Simulation summary

| Formula | Case | Theory | Shortest In-H distance (center to ligand) [Å] | Longest In-H distance (center to ligand) [Å] | In-O distance [Å] | H-In-H angle [degrees] | Smallest H-In-O angle [degrees] | Largest H-In-O angle [degrees] |
|---|---|---|---|---|---|---|---|---|
| gaseous InH2(OEt) | name: ethoxodihydridoindium | ωB97X-D3(BJ) | 1.700 | 1.710 | 1.986 | 134 | 113 | 114 |